Simulation summary

HfO₂ (Pca2₁, orthorhombic), complex formed by a Si atom occupying a Hf lattice site and a vacancy on the O sublattice (Si_Hf–V_O), charge -1, spin 1/2, on the O site with 3 Hf at a mean 2.10 Å, about C1 symmetry, nucleus: Hf with 6 O at 2.00 to 2.29 Å, 3.28 Å from the atom with the most spin
functional: PBEsol on HSE06 geometries
remark: the electron may be partly the host's own
net spin on the atom (in its Voronoi cell): 0.074 electrons

4H-SiC (P6₃mc, hexagonal), complex formed by a vanadium atom occupying a Si lattice site and an interstitial H atom, 4H polytype, charge -2, spin 1, on the quasi-cubic site of Si, about Cs symmetry, nucleus: Si with 4 C at 1.82 to 1.91 Å, 3.08 Å from the atom with the most spin, mean of 2 alike
functional: DD-PBE0 on HSE06 geometries
net spin on the atom (in its Voronoi cell): 0.006 electrons

ordered Hf₀.₅Zr₀.₅O₂ (Pc, monoclinic), complex formed by a F atom occupying an O lattice site and a N atom occupying an O lattice site (F_O–N_O), polar orthorhombic phase, Hf and Zr in alternate (001) planes, charge -1, spin 1/2, on the O site with 1 Hf and 2 Zr at a mean 2.11 Å and the O site with 2 Hf and 2 Zr at a mean 2.19 Å, about C1 symmetry, nucleus: Hf with 7 O at 2.05 to 2.26 Å, 3.24 Å from the atom with the most spin
functional: HSE06 hybrid DFT
net spin on the atom (in its Voronoi cell): 0.075 electrons
net p spin on the atom (in its PAW sphere): 0.001 electrons
net d spin on the atom (in its PAW sphere): 0.060 electrons

monoclinic ZrO₂, Cr atom occupying a Zr lattice site (Cr_Zr), charge -1, spin 3/2, about C1 symmetry, nucleus: Cr with 6 O at 1.93 to 2.23 Å, part of the defect and with the most spin
functional: r2SCAN on HSE06 geometries
net spin on the atom (in its Voronoi cell): 2.846 electrons

GaAs, Cr atom occupying a Ga lattice site (Cr_Ga), charge 0, spin 3/2, about C3v symmetry, nucleus: Ga with 4 As at 2.45 to 2.47 Å, 3.99 Å from the atom with the most spin, mean of 6 alike
functional: PBEsol on HSE06 geometries
net spin on the atom (in its Voronoi cell): 0.004 electrons

diamond cubic Si (Fd-3m), Te on Si's site next to interstitial F, charge 0, spin 1/2, about C3v symmetry, nucleus: Si with 4 Si at 2.35 to 2.36 Å, 5.78 Å from the atom with the most spin, mean of 3 alike
functional: HSE06 hybrid DFT
remark: the cell is far too small for this state; sensitive to the k-mesh
net spin on the atom (in its Voronoi cell): 0.004 electrons
net s spin on the atom (in its PAW sphere): 0.003 electrons